Task: estimate the MACE-MPA-0 (machine-learned potential) result for ordered PbS0.25Te0.5Se0.25 (I4/mmm) (remark: doubtful: the cell and its end members may not have kept one structure).
Answer: enthalpy of mixing ΔH_mix from the P4/mmm end members Pb4STe3 and Pb4SSe3 8.667 meV per atom